First-principles data

Cu2Ru3TaTi4 in No. 8, neutral Ta-on-Ti antisite (TaTi) (site 4 of 4), 30-atom cell | PBEsol | near-Fermi-level density of states (DOS, window half-width ≈ 0.4 eV): 0.670 states/eV per atom
H6K2NiPd in No. 164 | OFR2 | near-Fermi-level density of states (DOS, window half-width ≈ 0.4 eV): 0.100 states/eV per atom
IrNiCu5 in Cm | r2SCAN | near-Fermi-level density of states (DOS, window half-width ≈ 0.4 eV): 0.656 states/eV per atom
NbSe4Te4W3 in No. 156, neutral Te vacancy defect (VTe) (site 3 of 4), 36-atom cell | rev-vdW-DF2 | near-Fermi-level density of states (DOS, window half-width ≈ 0.4 eV): 0.203 states/eV per atom
Au4InSb in No. 13, neutral In-on-Sb antisite (InSb), 24-atom cell | PBEsol | near-Fermi-level density of states (DOS, window half-width ≈ 0.4 eV): 0.347 states/eV per atom
AgPd4Sn in No. 146 | r2SCAN | near-Fermi-level density of states (DOS, window half-width ≈ 0.4 eV): 0.519 states/eV per atom | G_Hill: 42.57 GPa | E_VRH: 117.0 GPa | enthalpy of mixing ΔH_mix from the R32 end members Pd5Sn and Ag5Sn: -3.027 meV per atom | Poisson's ratio (Voigt–Reuss–Hill average): 0.374 | longitudinal sound velocity vl (polycrystalline): 4.342 km/s
RuRhAl2 in Fm-3m | AM05 (remark: doubtful) | near-Fermi-level density of states (DOS, window half-width ≈ 0.4 eV): 0.421 states/eV per atom
Ge3RuSr in No. 194 | HSE06 | near-Fermi-level density of states (DOS, window half-width ≈ 0.4 eV): 0.245 states/eV per atom
SrMo31 in Fm-3m | HSE06 | near-Fermi-level density of states (DOS, window half-width ≈ 0.4 eV): 0.447 states/eV per atom
AlC4RuTi6 in No. 187, Si at the Al position (SiAl), 1 in 4 | PBEsol | near-Fermi-level density of states (DOS, window half-width ≈ 0.4 eV): 0.378 states/eV per atom
Sn2Te3 in No. 166, neutral B at an interstitial site (B_i), 35-atom cell | LDA | near-Fermi-level density of states (DOS, window half-width ≈ 0.4 eV): 0.478 states/eV per atom
As2MgPd7Te2 in No. 139, Cl at the Te position (ClTe), 1 in 4 | r2SCAN | near-Fermi-level density of states (DOS, window half-width ≈ 0.4 eV): 0.426 states/eV per atom
AlCoTi in No. 194, Zn at the Al position (ZnAl) (site 1 of 2), 1 in 12 | PBEsol (remark: doubtful: the average over energy may be far from the value at the Fermi level itself, and can even change the other way) | near-Fermi-level density of states (DOS, window half-width ≈ 0.4 eV): 0.409 states/eV per atom
CoNiTiZn in No. 119 | r2SCAN | near-Fermi-level density of states (DOS, window half-width ≈ 0.4 eV): 0.568 states/eV per atom
C5Ge2Si5Sn2 in No. 160, neutral Cu at an interstitial site (Cu_i), 42-atom cell | LDA | near-Fermi-level density of states (DOS, window half-width ≈ 0.4 eV): 0.119 states/eV per atom
Au6HfIn in No. 12, neutral Au-on-In antisite (AuIn), 32-atom cell | WC | near-Fermi-level density of states (DOS, window half-width ≈ 0.4 eV): 0.304 states/eV per atom